DFT results

Task: estimate the HSE06 hybrid DFT result for a neutral Sr vacancy (20-fold site) in SrPd2Zn (space group C2/m) (36-atom cell, from the pure elements) (remark: doubtful: it includes the strain energy of another functional's geometry).
Answer: defect formation enthalpy ΔHf 1.4 eV

Q: What does r2SCAN meta-GGA give for the neutral point defect V_Ca in CaAl2Si2 (space group P63/mmc, no. 194) (pure-element reservoirs, 30-atom supercell)?
A: The defect formation enthalpy ΔHf is 3.2 eV.

Q: What does DFT (PBEsol) give for the neutral point defect V_Fe in Sr2FeNiO6 (space group Fm-3m, no. 225) (pure-element reservoirs, 40-atom supercell)?
A: The defect formation enthalpy ΔHf is 7.0 eV.

Q: What does r2SCAN meta-GGA give for the neutral point defect V_Fe (site 4 of 4) in Fe5Ni3B4 (space group Amm2, no. 38) (pure-element reservoirs, 36-atom supercell)?
A: The defect formation enthalpy ΔHf is 1.7 eV.

Q: What does rev-vdW-DF2 give for the neutral point defect V_S (next to 1 Pt and 2 Sn) in a sheet of TaSnPtS6 (pure-element reservoirs, 27-atom supercell) (remark: doubtful: it includes the strain energy of another functional's geometry)?
A: The defect formation enthalpy ΔHf is 0.3 eV.

Q: What does r2SCAN meta-GGA give for the neutral point defect Sn_Mg (10-fold site) in Sr2Mg6Sn3 (space group P31m, no. 157) (pure-element reservoirs, 33-atom supercell)?
A: The defect formation enthalpy ΔHf is -0.4 eV.

Q: What does r2SCAN meta-GGA give for the neutral point defect Sb_Ni (next to 8 Ni and 4 Sb) in Ni6InSb (space group P4/mmm, no. 123) (pure-element reservoirs, 32-atom supercell)?
A: The defect formation enthalpy ΔHf is 2.9 eV.

Q: What does optPBE-vdW give for the neutral point defect Se_i in CaLa3Se4 (space group Cmmm, no. 65) (pure-element reservoirs, 32-atom supercell) (remark: doubtful: it includes the strain energy of another functional's geometry)?
A: The defect formation enthalpy ΔHf is 1.0 eV.

Q: What does r2SCAN meta-GGA give for the neutral point defect Ti_Hf (next to 6 C) in Hf3Ti2C2N3 (space group R-3m, no. 166) (pure-element reservoirs, 40-atom supercell)?
A: The defect formation enthalpy ΔHf is 0.2 eV.

Task: estimate the PET-MAD-S 1.6 (machine-learned potential) result for the neutral point defect Vac_W in VWMoRu (space group F-43m, no. 216) (pure-element reservoirs, 32-atom supercell).
Answer: defect formation enthalpy ΔHf 2.4 eV

Task: estimate the DFT (PBEsol) result for a neutral As vacancy in Sc4BiAsSe2 (space group P2/m) (32-atom cell, from the pure elements).
Answer: defect formation enthalpy ΔHf 3.6 eV

Q: What does DFT-LDA give for the neutral point defect V_Ga in TiGaF5 (space group C2/c, no. 15) (pure-element reservoirs, 28-atom supercell) (remark: doubtful: it includes the strain energy of another functional's geometry)?
A: The defect formation enthalpy ΔHf is 1.2 eV.

Q: What does r²SCAN+D3(BJ)-ATM give for the neutral point defect V_Y (6-fold site) in Y3Al2 (space group P4/mbm, no. 127) (30-atom host supercell, Y-rich regime)?
A: The defect formation enthalpy ΔHf is 3.2 eV.

Task: estimate the DFT (PBEsol) result for the neutral point defect H_i in BaPbOsO6 (space group P312, no. 149) (pure-element reservoirs, 27-atom supercell).
Answer: defect formation enthalpy ΔHf -1.2 eV

Q: What does DFT (PBEsol) give for a neutral La vacancy in La2ScRh4P3 (space group P-4m2) (30-atom cell, from the pure elements)?
A: The defect formation enthalpy ΔHf is 3.9 eV.

Q: What does SevenNet-l3i5 (machine-learned potential) give for the neutral point defect V_Ga (4-fold site) in Sc4Ga5Al (space group P4/m, no. 83) (pure-element reservoirs, 30-atom supercell)?
A: The defect formation enthalpy ΔHf is 1.8 eV.